At the HSE level, ScAg₂Zn₃ (space group P6/mmm) shows an electronic density of states near the Fermi level (within about 0.2 eV) of 0.373 states/eV per atom, a G_Hill of 48.57 GPa, a VRH Young's modulus of 123.4 GPa, a c11 of 149.0 GPa, a c12 of 62.53 GPa and a c13 of 47.07 GPa.

According to GGA-PBEsol, Cu₂CdSnS₂Te₂ (space group Fmm2) has a Debye characteristic temperature from elastic data of 219.8 K.

At the DFT-LDA level, Ge₂Si₂C (space group R3m) shows an electronic density of states near the Fermi level (within about 0.2 eV) of 0.126 states/eV per atom.

At the r²SCAN level, GaSc3N3As (space group P3m1) (remark: without LO-TO splitting) shows a highest phonon wavenumber at q = 0 (without LO–TO splitting) of 640 cm^-1.

At the HSE level, Mg₄SeTe₃ (space group R3m) (remark: without LO-TO splitting) shows a highest phonon wavenumber at q = 0 (without LO–TO splitting) of 307 cm^-1.

At the mBJ level, CdHgS₂ (space group Cm) (keeping the MgHgS₂ lattice) shows a calculated minimum direct energy gap of 1.599 eV.

At the HSE level, TaIr₂B₄ (space group Immm) shows a formation energy of -0.48 eV per atom.

At the SevenNet-l3i5 (machine-learned potential) level, NiCuAl (space group Amm2) shows a volume per atom of 14.2 Å³ per atom.

At the HSE12s level, TiTa₂C₂ (space group Immm) shows a volume per atom of 12.6 Å³ per atom.

At the HSE level, RuPdZnGa (space group Pmmm) (remark: doubtful: it includes the strain energy of another functional's geometry) shows a formation energy of -0.57 eV per atom.

According to PET-OMAD-S (machine-learned potential), SnSi₇ (space group Pmm2) has a volume per atom of 21.5 Å³ per atom.

At the MACE-MPA-0 (machine-learned potential) level, NbW₃ (space group P4/mmm) shows a formation energy of -0.06 eV per atom.